Relaxed structures from a DFT study of the reaction Ti(CH3)Cl3* → TiCl3* + CH3* on Al-terminated γ-TiAl(110) precovered with 3.7 CH3CH(CH2)CH3 per nm²

They can include metastable forms and reference structures, such as a clean host or a free molecule. Learned potentials proposed many of the starting structures, and made any amorphous part.

A slab (Al48C20H45Ti36), relaxed in rev-vdW-DF2 with the first 48 atoms held:
149
Lattice="12.1905 0 0 -4.0635 11.2331 0 0 0 27.5" pbc="T T F"
Al 0 1.404 6
Al 4.064 1.404 6
Al 8.127 1.404 6
Al 0 4.212 6
Al 4.064 4.212 6
Al 8.127 4.212 6
Al 0 7.021 6
Al 4.064 7.021 6
Al 8.127 7.021 6
Al 0 9.829 6
Al 4.064 9.829 6
Al 8.127 9.829 6
Ti 2.032 0 7.404
Ti 6.095 0 7.404
Ti 10.159 0 7.404
Ti 2.032 2.808 7.404
Ti 6.095 2.808 7.404
Ti 10.159 2.808 7.404
Ti -2.032 5.617 7.404
Ti 2.032 5.617 7.404
Ti 6.095 5.617 7.404
Ti -2.032 8.425 7.404
Ti 2.032 8.425 7.404
Ti 6.095 8.425 7.404
Al 0 1.404 8.808
Al 4.064 1.404 8.808
Al 8.127 1.404 8.808
Al 0 4.212 8.808
Al 4.064 4.212 8.808
Al 8.127 4.212 8.808
Al 0 7.021 8.808
Al 4.064 7.021 8.808
Al 8.127 7.021 8.808
Al 0 9.829 8.808
Al 4.064 9.829 8.808
Al 8.127 9.829 8.808
Ti 2.032 0 10.212
Ti 6.095 0 10.212
Ti 10.159 0 10.212
Ti 2.032 2.808 10.212
Ti 6.095 2.808 10.212
Ti 10.159 2.808 10.212
Ti -2.032 5.617 10.212
Ti 2.032 5.617 10.212
Ti 6.095 5.617 10.212
Ti -2.032 8.425 10.212
Ti 2.032 8.425 10.212
Ti 6.095 8.425 10.212
Al -0.008 1.418 11.641
Al 4.065 1.42 11.616
Al 8.122 1.393 11.627
Al -0.007 4.205 11.609
Al 4.077 4.212 11.644
Al 8.127 4.205 11.639
Al 4.067 7.032 11.609
Al 8.133 7.023 11.613
Al -0.014 9.841 11.636
Al 4.055 9.832 11.632
Al 8.134 9.822 11.6
Al 0.014 6.996 11.652
Ti 1.996 0.035 12.986
Ti 10.134 2.798 13.043
Ti 2.078 5.589 13.012
Ti 6.13 5.624 13.026
Ti -2.005 8.403 13.016
Ti 2.008 8.438 13.017
Ti 6.106 8.434 13.019
Ti 6.112 11.228 13.026
Ti 6.062 0.003 13.061
Ti 2.03 2.819 13.05
Ti 6.11 2.807 13.06
Ti 10.141 5.596 13.05
Al 4.044 1.446 14.314
Al -0.03 4.172 14.302
Al 8.135 7.047 14.325
Al 4.055 7.071 14.294
Al 8.191 9.805 14.299
Al 8.152 1.372 14.356
Al 4.041 9.829 14.359
Al -0.081 6.959 14.579
Al -0.032 9.889 14.641
Al -0.067 1.367 14.722
Al 4.246 4.231 14.747
Al 7.923 4.183 14.805
H 1.661 6.138 16.204
C 0.871 6.891 16.381
H 1.406 7.851 16.478
H 7.114 9.841 16.494
H -1.348 10.851 16.549
C -0.695 9.955 16.563
C 0.03 1.277 16.74
C 4.21 4.762 16.7
H -1.39 9.098 16.66
C 8.064 4.501 16.799
H -1.242 5.041 16.806
H 5.071 5.454 16.787
H 1.915 11.014 16.799
H 7.71 1.728 16.873
H 2.728 2.439 16.894
H 3.315 5.382 16.886
H 8.62 5.456 16.891
H 1.041 0.902 16.986
H 0.026 2.336 17.054
H 7.03 4.74 17.114
H 10.171 0.745 17.198
H 0.37 4.412 17.244
H 9.687 3.225 17.431
H 4.815 0.897 17.542
H 5.108 2.974 17.482
C 7.31 10.231 17.51
C 11.185 0.513 17.579
C -0.435 5.103 17.553
C 0.125 6.518 17.668
C 1.252 11.158 17.668
C 8.67 3.485 17.78
C 4.303 3.673 17.775
H -0.719 7.216 17.826
H 0.802 9.09 17.84
H 8.337 9.947 17.797
C 0.233 10.028 17.78
C 7.859 2.195 17.866
C 3 2.884 17.866
H 2.17 3.544 18.166
H 6.609 9.704 18.178
H 6.859 2.391 18.279
H 8.349 1.45 18.511
H -0.829 4.736 18.511
H 3.062 2.074 18.608
H 1.882 11.22 18.57
H 1.866 5.863 18.797
C 1.051 6.598 18.891
C 11.258 0.965 19.045
H 1.513 7.59 18.999
H 11.114 2.052 19.134
C 4.667 4.257 19.146
H 5.6 4.838 19.099
C -0.584 10.145 19.075
H -1.182 11.071 19.076
C 8.778 4.094 19.187
H 9.313 5.055 19.173
H -1.281 9.299 19.182
H 0.057 0.724 19.467
H 3.872 4.932 19.501
H 7.772 4.284 19.594
H 10.495 0.464 19.664
H 0.5 6.376 19.819
H 9.297 3.418 19.885
H 4.795 3.462 19.9
H 0.07 10.162 19.962
